P63mc 4H-SiC with 2.78% Pb occupancy of the Si sublattice (1.3×10²¹ cm⁻³), neutral dopant in a periodic supercell, hexagonal site with 4 C neighbors, undoped r2SCAN lattice parameters, 3m site symmetry, without SOC by TASK on r²SCAN geometries (remark: not checked against measurements; another form is close in energy, and other methods may prefer it) => shift of the valence band edge on doping (aligned at the host's cores) 0.092 eV, spectral weight kept by the valence band edge 78 %, share of the valence band edge on Pb 6.1 %, shift of the conduction band edge on doping (aligned at the host's cores) 0.049 eV, spectral weight kept by the conduction band edge 96 %, share of the conduction band edge on Pb 1.8 %
InSb (space group F-43m) doped with 9.0×10²⁰ cm⁻³ S occupying 6.25% of the Sb sublattice, periodic dopant array, charge state q = 0, cell fixed to the undoped r2SCAN+rVV10 lattice, no SOC by r2SCAN meta-GGA (remark: not checked against measurements; the doped cell's gap is inverted) => shift of the valence band edge on doping (aligned at the host's cores) -0.136 eV, spectral weight kept by the valence band edge 91 %, share of the valence band edge on S 1.7 %, shift of the conduction band edge on doping (aligned at the host's cores) -0.353 eV, spectral weight kept by the conduction band edge 89 %, share of the conduction band edge on S 2.9 %
heavily doped β-Ga2O3 (C2/m) in which B occupies 1.67% of the Ga positions (N_B = 6.3×10²⁰ cm⁻³), ordered array of neutral impurities, 4 nearest-neighbor O, pure host's r2SCAN lattice, local symmetry Cs, spin-orbit coupling neglected by LAK on r²SCAN geometries (remark: not checked against measurements; another form is close in energy, and other methods may prefer it) => shift of the valence band edge on doping (aligned at the host's cores) -0.002 eV, spectral weight kept by the valence band edge 90 %, share of the valence band edge on B 0.0 %, shift of the conduction band edge on doping (aligned at the host's cores) 0.011 eV, spectral weight kept by the conduction band edge 99 %, share of the conduction band edge on B 0.2 %
2H-WSe2 (P63/mmc) with Cl on 1.56% of the Se sites (5.0×10²⁰ cm⁻³), bulk layered crystal, periodic array of neutral dopants, at the undoped r2SCAN+rVV10 lattice, no spin-orbit coupling by r²SCAN on r²SCAN+rVV10 geometries (remark: not checked against measurements) => shift of the valence band edge on doping (aligned at the host's cores) -0.022 eV, spectral weight kept by the valence band edge 99 %, share of the valence band edge on Cl 0.1 %, shift of the conduction band edge on doping (aligned at the host's cores) -0.056 eV, spectral weight kept by the conduction band edge 93 %, share of the conduction band edge on Cl 2.1 %
P63mc 4H-SiC with 2.78% O occupancy of the C sublattice (1.3×10²¹ cm⁻³), periodically repeated neutral dopants, k site coordinated by 4 Si, r2SCAN lattice constants of the pristine host, site symmetry m, no SOC by HSE06 on r²SCAN geometries (remark: not checked against measurements; another form is close in energy, and other methods may prefer it) => shift of the valence band edge on doping (aligned at the host's cores) -0.081 eV, spectral weight kept by the valence band edge 91 %, share of the valence band edge on O 1.0 %, shift of the conduction band edge on doping (aligned at the host's cores) -0.010 eV, spectral weight kept by the conduction band edge 93 %, share of the conduction band edge on O 1.1 %
MgZnO2 (Pmc21) with Zr on 3.12% of the Mg sites (6.6×10²⁰ cm⁻³), ordered alloy, periodic array of neutral dopants, at the undoped r2SCAN lattice, no spin-orbit coupling by r2SCAN meta-GGA (remark: not checked against measurements) => shift of the valence band edge on doping (aligned at the host's cores) -0.011 eV, spectral weight kept by the valence band edge 90 %, share of the valence band edge on Zr 0.0 %, shift of the conduction band edge on doping (aligned at the host's cores) -0.078 eV, spectral weight kept by the conduction band edge 98 %, share of the conduction band edge on Zr 0.9 %
Si-doped cubic SrTiO3 (Pm-3m) with 12.5% of the Ti sites substituted (2.1×10²¹ cm⁻³), periodically repeated neutral dopants, lattice constants fixed at the undoped r2SCAN values, no SOC by TASK on r²SCAN geometries (remark: not checked against measurements) => shift of the valence band edge on doping (aligned at the host's cores) 0.125 eV, spectral weight kept by the valence band edge 98 %, share of the valence band edge on Si 0.0 %, shift of the conduction band edge on doping (aligned at the host's cores) 0.025 eV, spectral weight kept by the conduction band edge 70 %, share of the conduction band edge on Si 0.0 %
SiGe (space group F-43m) doped with 3.7×10²⁰ cm⁻³ Zn occupying 1.56% of the Si sublattice, ordered alloy phase, periodic dopants in the neutral charge state, undoped r2SCAN lattice vectors, spin-orbit effects omitted by r2SCAN meta-GGA (remark: not checked against measurements) => shift of the valence band edge on doping (aligned at the host's cores) 0.188 eV, spectral weight kept by the valence band edge 77 %, share of the valence band edge on Zn 5.6 %, shift of the conduction band edge on doping (aligned at the host's cores) 0.042 eV, spectral weight kept by the conduction band edge 99 %, share of the conduction band edge on Zn 0.3 %